First-principles data

- SrO6Br2 [C2/c]: r²SCAN ρ 3.860 g/cm^3, average nearest-neighbour interatomic distance 1.774 Å, unit-cell edge length a 11.81 Å, cell parameter along the b axis 7.884 Å, c-axis lattice parameter 8.105 Å, conventional unit-cell parameter β 128.5 °
- ordered Hg₀.₂₅Mg₀.₇₅S₀.₇₅Te₀.₂₅ [P3m1]: r²SCAN ρ 3.971 g/cm^3, average nearest-neighbour interatomic distance 2.511 Å, unit-cell edge length a 4.199 Å, c-axis lattice parameter 13.62 Å, Mg-site bond length averaged over the 4 nearest neighbours 2.570 Å
- FeNi [Pmma]: GGA-PBEsol ρ 8.820 g/cm^3, average nearest-neighbour interatomic distance 2.463 Å, unit-cell edge length a 4.051 Å, cell parameter along the b axis 2.472 Å, c-axis lattice parameter 4.306 Å, Ni-site bond length averaged over the 12 nearest neighbours 2.479 Å [observed: FeNi (tetrataenite, P4/mmm): density = 8.275 g/cm³ (calculated from cell)]
- Ti₂SnSe₆ [C2/m]: r2SCAN+rVV10 ρ 5.215 g/cm^3, average nearest-neighbour interatomic distance 2.562 Å, unit-cell edge length a 16.43 Å, cell parameter along the b axis 3.658 Å, c-axis lattice parameter 7.559 Å, conventional unit-cell parameter β 105.3 °
- Ba₆NiAg [P3̄1c]: r²SCAN ρ 3.953 g/cm^3, average nearest-neighbour interatomic distance 3.142 Å, unit-cell edge length a 7.926 Å, c-axis lattice parameter 15.30 Å, Ag-site bond length averaged over the 6 nearest neighbours 3.361 Å
- Na₄Y₂ScInS₈ [C2/m]: r²SCAN ρ 3.300 g/cm^3, average nearest-neighbour interatomic distance 2.714 Å, unit-cell edge length a 13.43 Å, cell parameter along the b axis 7.777 Å, c-axis lattice parameter 7.977 Å, conventional unit-cell parameter β 124.0 °
- Eu₃TiPt₄ [P4/mmm]: GGA-PBEsol ρ 13.31 g/cm^3, average nearest-neighbour interatomic distance 2.901 Å, unit-cell edge length a 3.333 Å, c-axis lattice parameter 14.42 Å, Ti-site bond length averaged over the 8 nearest neighbours 2.724 Å
- LuScTl2Se4 [P2/m]: r²SCAN ρ 7.221 g/cm^3, average nearest-neighbour interatomic distance 2.896 Å, unit-cell edge length a 6.973 Å, cell parameter along the b axis 4.026 Å, c-axis lattice parameter 8.078 Å, conventional unit-cell parameter β 106.7 °